First-principles data

Ti6O (C2/m), Cl substituting for O, 1 in 4 by OFR2 => electronic density of states near the Fermi level (within about 0.4 eV) 0.902 states/eV per atom
hexagonal Pd₃Au₃Ag (P6₃/m) by AM05 => electronic density of states near the Fermi level (within about 0.4 eV) 0.719 states/eV per atom